First-principles data

α-cristobalite SiO2(101) with 4.9 single silanols per nm², band of the bend of OH bonded to Si (the 3rd highest in wavenumber of 3 such; 2 modes per cell) at the reacting site after the step Hf-O-H* + ZrCl4 → Hf-O-ZrCl3* + HCl (earlier: HfCl4 binds at O-H and loses Cl as HCl, then H2O replaces the grafted group's Cl with OH, releasing HCl (three times)), 1.6 nm² cell / r²SCAN+rVV10 (remark: not checked against measurements; the product may have lower forms; less sure, as it couples to atoms that were held) / infrared intensity I$_⊥$ (per cell, field perpendicular to the surface plane) 81 km/mol